We ran hybrid DFT (HSE06) on the (1 1 0) Hf$_3$In$_4$ surface (P4/mbm) (14.3-Å-thick slab) and found that its work function is 4.08 eV.

When the (1 0 0) K$_2$PdS$_2$ surface (Immm) (9.0-Å-thick slab) is calculated with PBEsol+DMFT, the largest lasting moment of a d shell in the paramagnet is 0.097 μB, the largest instantaneous moment of a d shell is 0.760 μB and the mass enhancement of the quasiparticles is 1.072.

When Pt$_2$Pd$_4$B (Fddd) is calculated with optB88-vdW, the density of states within about 0.4 eV of the Fermi level is 0.983 states/eV per atom.

We ran hybrid DFT (HSE06) on the Hf$_{Zr}$ defect (next to 3 Si and 4 Zn) in Zr$_2$ZnSi (C2) (on 1 of 14 sublattice sites) and found that its density of states within about 0.4 eV of the Fermi level is 0.468 states/eV per atom.

We ran HISS on the (10$\bar{1}$1) Ti$_8$Ta$_6$Al surface (R$\bar{3}$) (11.8-Å-thick slab) (remark: doubtful: it includes the strain energy of another functional's geometry) and found that its surface energy is 2.48 J/m².

When HfSn$_2$S$_4$Se$_2$ (C2/m) is calculated with BEEF-vdW, the energy of formation is -0.72 eV per atom.

We ran DFT (r2SCAN) on the (111) surface of Na2PdH6 (Fm-3m) (16.7 Å film) and found that its electron affinity is 2.55 eV.

We ran r²SCAN+D3(BJ) on VSn$_3$SSe$_7$ (Pm) and found that its lattice constant a is 6.117 Å, its lattice constant b is 3.720 Å, its lattice constant c is 13.08 Å, its density is 5.534 g/cm³, its mean distance to the nearest neighbour is 2.593 Å and its β of the conventional cell is 90.69 °.

We ran DFT (r2SCAN) on the (100) surface of CaAuAl (P4/nmm) (15.0 Å film) and found that its mean distance to the nearest neighbour is 2.761 Å, its distance between the film's outermost nuclei is 12.86 Å and its shortest distance between two atoms is 2.527 Å.

When AgBC$_4$P$_4$ (P$\bar{4}$3m) is calculated with PET-MAD-S 1.6 (machine-learned potential), the volume is 28.2 Å³ per atom.

We ran DFT (PBEsol) on the (1 0 0) Hf$_2$Ir surface (I4/mmm) (8.1-Å-thick slab) and found that its surface energy is 2.61 J/m².

We ran hybrid DFT (HSE06) on the F$_{i}$ (q = 0) defect in SnGe$_2$Si$_9$ (Cm) (36-atom host supercell, chemical potentials taken from the elemental phases) (remark: doubtful: it includes the strain energy of another functional's geometry) and found that its defect formation energy is -1.45 eV.